Crystal; Space group; System; Theory; Calculated energy band gap [eV]
orthorhombic ZnSiAsP; I2₁2₁2₁; 1:1 superlattice; WC; 1.15
orthorhombic CoPt₂Al₂; Imm2; -; v2-sregTM; 0.00
Pd4CoNi; P4/nmm; -; DFT-PBEsol; 0.00
Mg3Cd3SeSTe4; Cm; 1 + 1 superlattice; r2SCAN0; 2.88